First-principles data

crystal & space group & theory & result \\
\hline
rhombohedral HgSc3NaSbAs3 & R3m & DFT-PBE & density 4.487 g/cm³; mean distance to the nearest neighbour 2.730 Å; lattice constant a 8.977 Å; lattice constant c 11.21 Å; mean distance from Sb to its 5 nearest neighbours 2.899 Å; mean distance from As to its 5 nearest neighbours 2.725 Å \\
ordered Sc$_{0.25}$Ga$_{0.25}$Al$_{0.5}$N & P2/m & DFT-PBE & density 4.874 g/cm³; mean distance to the nearest neighbour 2.080 Å; mean distance from Sc to its 6 nearest neighbours 2.193 Å; mean distance from Ga to its 6 nearest neighbours 2.162 Å \\
ordered PdSi$_{0.5}$Ge$_{0.5}$ & Pmc2$_1$ & DFT-PBEsol & density 8.573 g/cm³; mean distance to the nearest neighbour 2.451 Å; lattice constant a 3.517 Å; lattice constant b 6.146 Å; lattice constant c 5.620 Å; mean distance from Si to its 8 nearest neighbours 2.610 Å \\
LiAg$_3$H$_4$F$_8$ & R$\bar{3}$m & DFT-PBEsol & density 4.085 g/cm³; mean distance to the nearest neighbour 1.431 Å; lattice constant a 7.090 Å; lattice constant c 13.63 Å; mean distance from Ag to its 6 nearest neighbours 2.434 Å; mean distance from Li to its 6 nearest neighbours 2.118 Å \\
Ca6CoNiTi2O12 & R32 & DFT-PBEsol & density 4.174 g/cm³; mean distance to the nearest neighbour 2.061 Å; lattice constant a 9.212 Å; lattice constant c 10.49 Å; mean distance from Ni to its 6 nearest neighbours 2.142 Å; mean distance from Co to its 6 nearest neighbours 2.133 Å \\
ordered In$_{0.5}$Ga$_{0.5}$S$_{0.5}$Te$_{0.25}$Se$_{0.25}$ & P31m & PBE+D3(BJ) & density 4.967 g/cm³; mean distance to the nearest neighbour 2.542 Å; lattice constant a 6.712 Å; lattice constant c 16.45 Å; mean distance from Se to its 3 nearest neighbours 2.614 Å; mean distance from Te to its 3 nearest neighbours 2.788 Å \\
ordered LiTa$_{0.5}$Nb$_{0.5}$O$_3$ & R3 & DFT-PBEsol & density 6.062 g/cm³; mean distance to the nearest neighbour 1.931 Å; lattice constant a 5.138 Å; lattice constant c 13.79 Å; mean distance from Nb to its 6 nearest neighbours 1.992 Å; mean distance from Ta to its 6 nearest neighbours 1.994 Å \\
CoCu$_3$ & Pm$\bar{3}$m & DFT-PBE & density 8.774 g/cm³; mean distance to the nearest neighbour 2.556 Å; lattice constant a 3.615 Å; mean distance from Co to its 12 nearest neighbours 2.556 Å; mean distance from Cu to its 12 nearest neighbours 2.556 Å \\
Pd$_2$HgTe$_3$ & P$\bar{3}$m1 & DFT-PBEsol & density 9.221 g/cm³; mean distance to the nearest neighbour 2.673 Å; lattice constant a 7.909 Å; lattice constant c 5.294 Å; mean distance from Pd to its 6 nearest neighbours 2.701 Å \\
CsRbH2 & P4/mmm & DFT-PBEsol & density 3.203 g/cm³; mean distance to the nearest neighbour 3.054 Å; mean distance from Rb to its 6 nearest neighbours 3.057 Å; mean distance from Cs to its 6 nearest neighbours 3.057 Å \\
Cs3Rb5O4 & Cm & DFT-PBEsol & density 3.788 g/cm³; mean distance to the nearest neighbour 2.743 Å; lattice constant a 13.91 Å; lattice constant b 8.294 Å; lattice constant c 8.184 Å; β of the conventional cell 124.3 ° \\
AlFe$_2$Co$_3$ & P$\bar{3}$m1 & DFT-PBEsol & density 7.875 g/cm³; mean distance to the nearest neighbour 2.421 Å; lattice constant a 3.968 Å; lattice constant c 4.880 Å; mean distance from Fe to its 8 nearest neighbours 2.429 Å; mean distance from Al to its 8 nearest neighbours 2.443 Å \\